{"compound": "SnMoSe4", "space_group": "P-6m2", "system": "at 6 GPa", "method": "rev-vdW-DF2", "density of states at the Fermi energy [states/eV per atom]": 0.336}
{"compound": "Al₅P₃As₂", "space_group": "R3m, No. 160", "system": "under uniaxial strain of -1% in the [0001] direction", "method": "DFT-PBE", "mean atomic volume [Å^3/atom]": 21.8}